DFT results

According to HSE06 on r2SCAN geometries, a Zn atom (bonded to 4 O; 2.36 Å from the defect) at interstitial H (charge -1; as a hydroxyl; nearest metals Zn at 2.4 Å, Zn at 2.4 Å, Zn at 2.6 Å, Zn at 2.7 Å and Zn at 3.2 Å) in non-crystalline Ga-Zn oxide of metal composition Ga:Zn = 1:1 (remark: such values missed their lab check; a learned potential made the glass; metals trap two of the electrons; includes a lasting rearrangement of the glass) has a C_Q (e²qQ/h) of ⁶⁷Zn of 39.6 MHz. According to HSE06 on r2SCAN geometries, a Zn atom (bonded to 4 O; 2.77 Å from the defect) at an O vacancy holding one H (charge -1; as H on metal; the missing O was bonded to 4 Zn; nearest metals Zn at 1.6 Å, Zn at 1.6 Å, Zn at 1.8 Å, Zn at 2.1 Å and Zn at 3.3 Å) in non-crystalline In-Zn oxide of metal composition In:Zn = 1:2 (remark: such values missed their lab check; a learned potential made the glass; it may ionize in a larger cell; metals trap two of the electrons, and in HSE06 such forms are almost never as stable as charge +1) has a C_Q (e²qQ/h) of ⁶⁷Zn of 16.1 MHz. At the HSE06 on r2SCAN geometries level, a Zn atom (bonded to 3 O; to 4 O without the defect; 2.33 Å from the defect) at an O vacancy (charge +2; the missing O was bonded to 2 Ga and 1 Zn; nearest metals Zn at 2.3 Å, Ga at 2.9 Å, Ga at 2.9 Å, Zn at 3.0 Å and Zn at 3.2 Å) in non-crystalline Ga-Zn oxide of metal composition Ga:Zn = 1:5 (remark: such values missed their lab check; a learned potential made the glass; includes a lasting rearrangement of the glass) shows a C_Q (e²qQ/h) of ⁶⁷Zn of 49.5 MHz. At the r²SCAN level, a Zn atom (bonded to 4 O; 3.54 Å from the defect) at an O vacancy with one H 2.4 Å away (charge -1; as H on metal; the missing O was bonded to 1 Ga and 3 Zn; the metals nearest to the vacant site are Zn at 1.6 Å, Ga at 1.8 Å, Zn at 2.0 Å, Zn at 2.5 Å and Zn at 3.5 Å) in amorphous Ga-Zn oxide (Ga:Zn = 1:2) (remark: such values missed their lab check; a learned potential made the glass; metals trap two of the electrons, and in HSE06 such forms are almost never as stable as charge +1) shows a C_Q (e²qQ/h) of ⁶⁷Zn of -20.4 MHz and a quadrupolar asymmetry parameter ηQ of 0.36. According to HSE06 on r2SCAN geometries, a Zn atom (bonded to 3 O; to 4 O without the defect; 2.58 Å from the defect) at an O vacancy with one H 3.5 Å away (charge -1; as H on metal; the missing O was bonded to 1 In and 3 Zn; the metals nearest to the vacant site are In at 1.6 Å, Zn at 1.9 Å, Zn at 2.6 Å, Zn at 2.6 Å and Zn at 3.0 Å) in non-crystalline In-Zn oxide of metal composition In:Zn = 1:5 (remark: such values missed their lab check; a learned potential made the glass; metals trap two of the electrons, and in HSE06 such forms are almost never as stable as charge +1; includes a lasting rearrangement of the glass) has a C_Q (e²qQ/h) of ⁶⁷Zn of 54.6 MHz. At the HSE06 on r2SCAN geometries level, a Zn atom (bonded to 4 O; 3.32 Å from the defect) at an O vacancy with one H 3.7 Å away (charge -1; as H on metal; the missing O was bonded to 1 Ga and 3 Zn; the metals nearest to the vacant site are Ga at 1.3 Å, Ga at 1.7 Å, Zn at 2.3 Å, Zn at 3.3 Å and Zn at 3.4 Å) in amorphous InGaZnO_x (In/Ga/Zn molar ratio 1/3/6) (remark: such values missed their lab check; a learned potential made the glass; metals trap two of the electrons, and in HSE06 such forms are almost never as stable as charge +1) shows a C_Q (e²qQ/h) of ⁶⁷Zn of 11.1 MHz.